Calculations on BaRhBi2 in Cmcm with PBEsol yield a density of 9.40 g/cc, an energy above the convex hull of competing phases of -30 meV/atom and a density of states at the Fermi level of 0.49 per eV per atom.
Calculations on the Lu-Pd-In compound LuPdIn in No. 189 with r2SCAN yield a density of 10.58 g/cc, an energy above the convex hull of competing phases of -29 meV/atom, an E_coh per atom of 4.47 eV atom⁻¹ and a density of states at the Fermi level of 0.70 per eV per atom.